Computed values

PBE in a virtual crystal predicts that unstrained W-10Re alloy (remark: counted from the easy core) has an energy of the hard-core configuration of 120 meV per b.
PBE in a virtual crystal gives W strained −1% glide (remark: counted from the easy core) an energy of the hard-core configuration of 138 meV per b.